Task: estimate the r²SCAN+rVV10 result for the reaction SiH2Cl2(g) → SiH2Cl* + Cl* (dissociative adsorption; the two halves go to the two atoms of one dimer) at whichever two nearby dimer atoms give the lowest path (bare Si and bare Si) on clean silicon (001) 2×1 surface under an equibiaxial in-plane strain of +1.5% (lateral cell area of 2.44 nm²).
Answer: Si-Si bond length of the newly formed bond in the product 2.33 angstrom and length of the newly formed Cl-Si bond in the product 2.08 angstrom